Task: estimate the GGA-PBEsol result for Cr2Co3Ir3 [Fmmm, #69] (+2.25% [100] uniaxial strain) (remark: doubtful).
Answer: average DOS within approximately ±0.2 eV of the Fermi level 1.008 states/eV per atom, spin polarization near EF 26.12 %, maximum local spin moment 1.601 μB, energy difference ΔE with respect to the unstrained lattice 6.535 meV/atom and uniaxial stress (tension positive) 7.071 GPa

Q: What does GGA-PBEsol give for In3AuSb4 [P4/mmm]?
A: The average DOS within approximately ±0.2 eV of the Fermi level is 0.519 states/eV per atom.

Q: What does GGA-PBEsol give for Mn3Co4Pt [P-4m2] (+3% shear strain between [100] and [001]) (remark: doubtful)?
A: The average DOS within approximately ±0.2 eV of the Fermi level is 1.090 states/eV per atom, the spin polarization near EF is -41.02 %, the energy difference ΔE with respect to the unstrained lattice is 8.153 meV/atom and the shear stress component is 5.239 GPa.

Task: estimate the vdW-DF-cx result for Sc3Ir2Ag3 [P-62m, #189].
Answer: average DOS within approximately ±0.2 eV of the Fermi level 0.467 states/eV per atom

Q: What does optPBE-vdW give for NbRe2Se2Te4 [P3m1, #156]?
A: The average DOS within approximately ±0.2 eV of the Fermi level is 0.862 states/eV per atom, the spin polarization near EF is 18.82 % and the maximum local spin moment is 0.600 μB.

Task: estimate the HSE result for CaZnSi [P63/mmc].
Answer: average DOS within approximately ±0.2 eV of the Fermi level 0.106 states/eV per atom

Q: What does MVS give for FeSCl [C2/m, #12]?
A: The average DOS within approximately ±0.2 eV of the Fermi level is 0.814 states/eV per atom, the spin polarization near EF is 6.16 % and the maximum local spin moment is 3.239 μB.

Task: estimate the WC result for B2 CoGa [Pm-3m] (at 15 GPa).
Answer: average DOS within approximately ±0.2 eV of the Fermi level 0.646 states/eV per atom and mean Fermi velocity ⟨vF⟩ 2.770 10⁵ m/s

Q: What does GGA-PBEsol give for V6PdPt [Pm-3]?
A: The average DOS within approximately ±0.2 eV of the Fermi level is 1.473 states/eV per atom.

Task: estimate the OFR2 result for IrCo [I4_1/amd, #141].
Answer: average DOS within approximately ±0.2 eV of the Fermi level 1.181 states/eV per atom, mean Fermi velocity ⟨vF⟩ 3.814 10⁵ m/s, spin polarization near EF -14.00 % and maximum local spin moment 1.005 μB

Task: estimate the optPBE-vdW result for Co3Zn2Pb [P-3m1].
Answer: average DOS within approximately ±0.2 eV of the Fermi level 0.556 states/eV per atom

Q: What does GGA-PBEsol give for W4Ru5Al [P4/mmm, #123] (fixed Ta4Ru5Al cell)?
A: The average DOS within approximately ±0.2 eV of the Fermi level is 1.122 states/eV per atom.

Task: estimate the TM result for Ba2PtNiS6 [Fm-3m].
Answer: average DOS within approximately ±0.2 eV of the Fermi level 1.057 states/eV per atom

Task: estimate the TM result for Nb4C3P [R-3m].
Answer: average DOS within approximately ±0.2 eV of the Fermi level 0.423 states/eV per atom

Task: estimate the GGA-PBEsol result for MoNiCuAl [P4mm, #99] (+2% equibiaxial strain in (100)).
Answer: average DOS within approximately ±0.2 eV of the Fermi level 0.527 states/eV per atom, mean Fermi velocity ⟨vF⟩ 4.654 10⁵ m/s, energy difference ΔE with respect to the unstrained lattice 8.504 meV/atom and average in-plane normal stress (+ tensile, − compressive) 5.434 GPa

Q: What does HSE give for YFe [P63/mmc]?
A: The average DOS within approximately ±0.2 eV of the Fermi level is 0.422 states/eV per atom, the mean Fermi velocity ⟨vF⟩ is 6.115 10⁵ m/s, the Hill-averaged shear modulus GH is 47.32 GPa, the aggregate Young's modulus Y (VRH) is 121.9 GPa, the elastic tensor component C11 is 158.8 GPa and the elastic tensor component C12 is 63.79 GPa.

Task: estimate the GGA-PBEsol result for Pd2Cd [C2/m, #12].
Answer: average DOS within approximately ±0.2 eV of the Fermi level 0.449 states/eV per atom, Hill-averaged shear modulus GH 48.61 GPa, aggregate Young's modulus Y (VRH) 132.1 GPa, Poisson's ratio (Hill) 0.358, speed of sound (longitudinal, polycrystalline) 4.398 km/s and transverse sound velocity vt of the polycrystalline aggregate 2.067 km/s

Q: What does HSE give for Y2BiC2 [I4/mmm]?
A: The average DOS within approximately ±0.2 eV of the Fermi level is 0.280 states/eV per atom.

Q: What does MS1 give for CoNb [Pm-3m, #221]?
A: The average DOS within approximately ±0.2 eV of the Fermi level is 0.426 states/eV per atom, the mean Fermi velocity ⟨vF⟩ is 5.309 10⁵ m/s, the spin polarization near EF is 18.36 % and the maximum local spin moment is 1.638 μB.

Task: estimate the HSE03 result for CoAg2Cu2Al5 [Cm].
Answer: average DOS within approximately ±0.2 eV of the Fermi level 0.234 states/eV per atom

Q: What does WC give for Ca2RuIrO6 [C2/m, #12]?
A: The average DOS within approximately ±0.2 eV of the Fermi level is 0.637 states/eV per atom, the spin polarization near EF is -6.99 % and the maximum local spin moment is 1.021 μB.

Task: estimate the vdW-DF2 result for Zr3S4Te2 [P3m1, #156] (4.5 GPa).
Answer: average DOS within approximately ±0.2 eV of the Fermi level 0.262 states/eV per atom

Task: estimate the PBEsol+SOC result for AgAu [R-3m, #166].
Answer: average DOS within approximately ±0.2 eV of the Fermi level 0.281 states/eV per atom

Task: estimate the r²SCAN result for WAlO4 [Cmmm, #65] (+1.5% biaxial strain in (001), no Poisson relaxation).
Answer: average DOS within approximately ±0.2 eV of the Fermi level 0.172 states/eV per atom, energy difference ΔE with respect to the unstrained lattice 8.489 meV/atom and average in-plane normal stress (+ tensile, − compressive) 8.823 GPa